Computed values

rev-vdW-DF2 gives TlSe-type InGaTe₂ in I4/mcm an E_f of -0.29 eV atom⁻¹.
DFT-HSE06 predicts that the chromium titanium oxide CrTiO₃ in R3c has a calculated electronic band gap of 1.92 eV.
r²SCAN+U gives the manganese vanadium oxide MnV₅O₆ in P-3m1 a net spin moment of 0.17 μB/atom.
DFT-r2SCAN gives Co₇Ni intermetallic in P6₃/mmc an E_f of 0.01 eV atom⁻¹.